With HSEsol, we obtain for a Sc-for-vanadium substitution in TaWV2Se8 in #44 (substituted fraction x = 1/4) a net spin magnetic moment per cell of 2.08 μB and a largest local spin magnetic moment μ_spin of 1.298 μB.

With DFT-PBEsol, we obtain for a neutral O vacancy (next to 1 Ir and 5 Li) in Li3IrO4 in #2 (calculated in a cell of 32 atoms) a net spin magnetic moment per cell of 0.089 μB and a largest local spin magnetic moment μ_spin of 0.732 μB.